Computed values

compound	space group	case	theory	surface energy [J/m²]
AgSi2As3	Cc, no. 9	(021) surface	r²SCAN+rVV10	0.72